Calculated properties

Formula & Space group & Method & Calculated E$_g$ (direct) [eV] \\
\hline
LiIn$_2$NpCl$_6$ & C2/m & DFT-HSE06 & 2.97 \\